Task: estimate the r2SCAN result for KAu2AsO4 in I-42m.
Answer: formation energy -0.8 eV/atom

Q: What does LDA give for rhombohedral Ta5Ga2C3 in R-3m, #166 (remark: doubtful: it includes the strain energy of another functional's geometry)?
A: The formation energy is -0.6 eV/atom.

Q: What does PBEsol give for rhombohedral MgAg3Ga3 in R-3, #148?
A: The formation energy is -0.1 eV/atom.

Q: What does PET-MAD-S 1.6+D3(BJ) (machine-learned potential) give for orthorhombic AgIn2SbTe2 in Cmc2_1, #36?
A: The formation energy is -0.2 eV/atom.

Task: estimate the LDA result for orthorhombic SrCa2As2P in Amm2, #38 (remark: doubtful: it includes the strain energy of another functional's geometry).
Answer: formation energy -1.2 eV/atom

Q: What does PET-OMat-S+D3(BJ) (machine-learned potential) give for Rb2KRhCl6 in P-3m1?
A: The formation energy is -1.7 eV/atom.

Q: What does SevenNet-0 (machine-learned potential) give for tetragonal YCuBC in P4/nmm, #129?
A: The formation energy is -0.4 eV/atom.

Task: estimate the HSE06 result for monoclinic Cs2Tl3I2Br3 in C2/m, #12.
Answer: formation energy -1.3 eV/atom

Task: estimate the BEEF-vdW result for ScHfIrCo in F-43m (remark: doubtful: it includes the strain energy of another functional's geometry).
Answer: formation energy -0.7 eV/atom

Task: estimate the PET-OMat-S (machine-learned potential) result for monoclinic In3GaNAs3 in Cm, #8.
Answer: formation energy -0.1 eV/atom

Task: estimate the r2SCAN result for monoclinic ordered PbSe0.375S0.625 in P2/m, #10.
Answer: formation energy -0.7 eV/atom

Task: estimate the PET-MAD-S 1.6 (machine-learned potential) result for rhombohedral Rb4BeP2 in R-3m, #166.
Answer: formation energy -0.5 eV/atom

Q: What does HSE06 give for L12 NbIr3 (remark: doubtful: it includes the strain energy of another functional's geometry)?
A: The formation energy is -0.8 eV/atom.

Q: What does HSE06 give for tetragonal Li2La4AgAuO4Se4 in I-42m, #121?
A: The formation energy is -2.4 eV/atom.

Q: What does OFR2 give for monoclinic ordered Zr0.6Ti0.4O in C2/m, #12 (remark: doubtful: it includes the strain energy of another functional's geometry)?
A: The formation energy is -2.6 eV/atom.

Q: What does MACE-MPA-0 (machine-learned potential) give for Ru3Rh2CoAl6 in Immm?
A: The formation energy is -0.8 eV/atom.

Q: What does r2SCAN+D3(BJ) give for a sheet of ZrSnSe4 in P21/m (1 layer)?
A: The formation energy is -0.9 eV/atom.

Task: estimate the PBEsol result for tetragonal DyNi2Si2 in I4/mmm, #139.
Answer: formation energy -0.9 eV/atom

Q: What does PBEsol give for tetragonal Sc2CoIn in P4/mmm, #123?
A: The formation energy is -0.4 eV/atom.

Q: What does PBEsol give for tetragonal Cs2TcBr4I2 in I4/mmm, #139?
A: The formation energy is -1.1 eV/atom.

Task: estimate the PBEsol result for hexagonal YNi2In in P6_3/mmc, #194.
Answer: formation energy -0.4 eV/atom

Q: What does r2SCAN give for orthorhombic Ca2AuN in Cmcm, #63?
A: The formation energy is -0.9 eV/atom.

Task: estimate the MACE-MPA-0 (machine-learned potential) result for hexagonal Hf2PbC in P6_3/mmc, #194.
Answer: formation energy -0.7 eV/atom

Task: estimate the vdW-DF3-opt1 result for K2AuBr4 in P4/mmm.
Answer: formation energy -1.3 eV/atom

Task: estimate the SCAN+rVV10 result for tetragonal Cs2IrCl4IBr in I4mm, #107 (remark: doubtful: it includes the strain energy of another functional's geometry).
Answer: formation energy -1.4 eV/atom

Q: What does r2SCAN+rVV10 give for monoclinic NiCu2Al2 in Cm, #8?
A: The formation energy is -0.3 eV/atom.

Q: What does LDA give for Cs2MgI4 in I4/mmm (remark: doubtful: it includes the strain energy of another functional's geometry)?
A: The formation energy is -1.6 eV/atom.

Task: estimate the PET-OMAD-S (machine-learned potential) result for rhombohedral ScZrP2 in R-3m, #166.
Answer: formation energy -1.5 eV/atom

Task: estimate the r2SCAN+SOC result for tetragonal V5Mo4Rh in P4/mmm, #123 (remark: doubtful: it includes the strain energy of another functional's geometry).
Answer: formation energy -0.2 eV/atom

Q: What does r2SCAN give for hexagonal Ti3Ir2NiSi3 in P-62m, #189?
A: The formation energy is -0.8 eV/atom.

Task: estimate the rVV10 result for monoclinic BiSbSe2Te in P2_1/m, #11.
Answer: formation energy -0.2 eV/atom

Q: What does MS1 give for orthorhombic SrZnO2 in Cmcm, #63?
A: The formation energy is -2.1 eV/atom.